{"compound": "(001)-oriented orthorhombic perovskite NaFeF₃ surface", "system": "8.1 Å film", "method": "r2SCAN", "largest spin moment on one atom [μB]": 3.566}
{"compound": "(010)-oriented ordered Sc₂S₀.₅Te₂.₅ surface", "space_group": "No. 12", "system": "7.8 Å film", "method": "MS-B86bl", "ionization potential [eV]": 4.66}
{"compound": "Mn2HfSnO6", "space_group": "R3", "system": "In substituting for Mn (6-fold site), 1 in 8", "method": "PBEsol", "remark": "doubtful: the moment doesn't fit the electron count, so bands are partly filled on this k-mesh", "net spin moment of the cell [μB]": 4.591, "largest spin moment on one atom [μB]": 4.111}
{"compound": "strontium lanthanum telluride (Sr₂LaTe₃)", "space_group": "No. 164", "method": "HSE06", "remark": "doubtful: it includes the strain energy of another functional's geometry", "energy of formation [eV per atom]": -1.88}